| crystal | symmetry | system | theory | remark | result |
|---|---|---|---|---|---|
| K$_4$InGa$_3$S$_8$ | #1 | - | MACE-MPA-0 (machine-learned potential) | - | volume 27 A^3/atom |
| Ag3SnSb | P21/m | - | vdW-DF2 | - | formation enthalpy 0.1 eV atom⁻¹ |
| Hf$_4$BiAsP$_2$ | #187 | (11$\bar{2}$0)-oriented surface, 3.7 Å film | HSE06 | doubtful: it includes the strain energy of another functional's geometry | E$_{surf}$ 1.2 J/m2 |
| Sc$_2$InAlN$_4$ | #99 | - | PBEsol | without LO-TO splitting | ω$_{max}$(Γ) 734 cm⁻¹ |
| CoAuSn$_4$ | #123 | - | r2SCAN+rVV10 | - | density of electronic states g(E) within roughly 0.2 eV on either side of the Fermi level 0.425 states/eV per atom |
| CsRbLa$_2$O$_4$ | #187 | - | r2SCAN+D4 | - | hole effective mass (harmonic mean over directions) 1.625 mₑ |
| NaAg2AsO4 | I-42m | - | OFR2 | doubtful: it includes the strain energy of another functional's geometry | formation enthalpy -1.0 eV atom⁻¹ |
| Bi$_3$AsSe$_2$ | #15 | (010)-oriented surface, 13.8 Å film | HISS | - | work function 3.5 eV |
| Sr$_8$N$_4$O | #216 | (001)-oriented surface, 5.4 Å film | LDA | doubtful | work function 2.6 eV |
| MnNiN$_2$ | #122 | substitutional Cu on the Ni site (Cu$_\text{Ni}$), 1 in 8 | HSE06 | - | density of electronic states g(E) within roughly 0.4 eV on either side of the Fermi level 0.502 states/eV per atom |
| CuSbSnS$_4$ | #74 | substitutional Hg on the Sb site (Hg$_\text{Sb}$), 1 in 4 | PET-MAD-S 1.6 (machine-learned potential) | - | substitution energy 0.3 eV |
| HgIn$_2$PbI$_4$ | #12 | - | PBEsol | - | calculated energy gap 0.8 eV |
| Ti5CuNi2 | I4/mmm | - | PBEsol | doubtful: the cell and its end members may not have kept one structure | energy of mixing ΔE$_{mix}$ (reference states: Ti$_5$Ni$_3$ and Ti$_5$Cu$_3$, both in space group Im$\bar{3}$m) 6.395 meV per atom |
| Cd$_5$ZnS$_6$ | #6 | substitutional In on the Cd site (In$_\text{Cd}$) (site 1 of 5), 1 in 20 | r2SCAN | - | substitution energy 1.0 eV |
| NiS$_6$F$_2$ | #12 | - | rVV10 | not the ground state | magnetization M 0.2 μ_B/atom |
| Sn3Ge4C | P3m1 | neutral Sn vacancy (site 1 of 3), 32-atom cell | r2SCAN | - | mean outward relaxation of the nearest neighbours around the defect -0.340 Å; maximum host-atom displacement 0.534 Å |